Computed values

ZrMn₂Fe₄Sn₆ (space group Cmmm); r2SCAN; density: 8.29 g/cm³; energy above competing phases: 21 meV/atom; cohesive energy: 3.97 eV/atom; states at Fermi level: 0.46 per eV per atom
Ta2Mo3O14 (space group R-3m); r²SCAN+rVV10; energy of formation: -2.43 eV/atom